## Pd₂FeSe₂ [Ibam], -2.4% strain applied along the [010] axis
GGA-PBEsol results
net magnetic moment: 0.00 μB per atom